Computed values

triclinic Se2S (P1) | PBE+D3(BJ) (remark: doubtful) | mixing energy relative to Se and S in the P3121 structure 27.15 meV/atom